{"compound": "CsCuCl2Br", "space_group": "Cmcm", "system": "(100) surface, 14.5 Å film", "method": "r2SCAN+D3(BJ)-ATM", "magnetic moment per atom [μ_B/atom]": 0.20}
{"compound": "Mg2ZnO3(001) surface", "space_group": "Immm", "system": "slab thickness = 18.1 Å", "method": "PW91", "E_vac − E_CBM [eV]": 2.58}
{"compound": "As4S3Se3", "space_group": "Cm", "system": "2D sheet, 2 monolayers", "method": "PBE+D3(BJ)", "remark": "doubtful", "ionization energy [eV]": 5.00}
{"compound": "SnSe2(110) surface", "space_group": "I-42d", "system": "slab thickness = 8.2 Å", "measured": "bulk SnSe2 (CdI2 type, P-3m1): smallest direct gap = 1.62 eV (single crystal, 300 K, forbidden direct transitions, optical absorption edge)", "method": "PW91", "computed direct band gap [eV]": 1.141}